First-principles data

- In5PSb4 (R3m), [0001]–[1-100] shear strain: +2.25%: DFT (PBE) calculated band-gap energy 0.00 eV
- GaAlCu2O4 (P312): vdW-DF-C09 (remark: doubtful: it includes the strain energy of another functional's geometry) configurational energy (P-3m1 ordering taken as zero) -3.118 meV atom⁻¹